Simulation summary

formula; symmetry; case; functional; remark; result
zinc-blende CdTe; F-43m; As on Te's site next to P on Te's site, charge +2, atom: Cd with 1 P at 2.50 Å and 2 Te at 2.78 to 2.79 Å, 2.5 Å from the defect; r2SCAN ΔSCF; such values missed their lab check, which had only other elements; "Cd 3d binding energy shift with respect to the pristine bulk 0.71 eV; initial-state component of the cadmium 3d XPS chemical shift, referenced to the defect-free host 0.69 eV; final-state contribution to the Cd 3d core-level shift relative to the perfect crystal 0.02 eV"
GaP (gallium phosphide); -; substitutional Cd on the Ga site paired with a Ga vacancy, charge -2, atom: Cd with 4 P at 2.50 to 2.76 Å, part of the defect; HSE06 ΔSCF on r2SCAN geometries; "such values missed their lab check, which had only other elements; one k-point can split like atoms by about 0.3 eV"; Cd 3d BE shift referenced to the cadmium-on-gallium defect with charge -1 0.15 eV